Simulation summary

[PBEsol+U] Co₂ZrEr (space group No. 123): magnetization M = 0.98 μ_B/atom
[r2SCAN meta-GGA] NbCo4Ru5 (space group P4/mmm): magnetization M = 0.75 μ_B/atom
[r2SCAN meta-GGA] PtCo₄Mn₃ (space group No. 115) (remark: doubtful): magnetization M = 0.71 μ_B/atom
[HSE06 hybrid DFT] Ga₃Co₆Fe (space group No. 11): magnetization M = 1.21 μ_B/atom
[DFT (PBEsol)] MnCaF₆ (space group No. 12): magnetization M = 0.38 μ_B/atom
[r2SCAN meta-GGA] MnAgPO₅ (space group No. 2): magnetization M = 0.00 μ_B/atom
[PBEsol+SOC] Al₂Co₈MoW (space group No. 156): magnetization M = 0.14 μ_B/atom
[vdW-DF-cx] Ni₄Pd₃Fe (space group No. 139): magnetization M = 0.81 μ_B/atom